Simulation summary

Within PET-OMat-S (machine-learned potential), AlPd$_2$Pt (P4/mmm, no. 123) (lattice fixed to that of PtPd$_2$In) is found to have an elastic stiffness constant C$_{44}$ of 55.47 GPa, a ν$_H$ of 0.346, a v$_L$ (polycrystal) of 3.805 km/s, a transverse wave speed c$_T$ in a polycrystalline solid of 1.847 km/s and a Debye temperature from elastic constants of 242.8 K.